Simulation summary

We ran r2SCAN+rVV10 on an O atom (in C4H10GaO3; bonded to 2 O) of the adsorbed product of the step O-GaEt2* + O3 → O-GaEt(OOOEt)* (earlier: GaEt3 binds at O-H and loses Et as C2H6) on (101) face of alpha-cristobalite SiO<sub>2</sub> carrying 4.9 hydroxyls per square nanometre as single silanols (surface concentration Γ = 0.61 nm⁻²) (remark: the product may have lower forms) and found that its lower end of the O–O bond-length range is 1.43 Å, its d<sub>max</sub>(O–O) is 1.44 Å and its height z (z = 0 at the top heavy atom of the adsorbate-free surface) is 2.3 Å.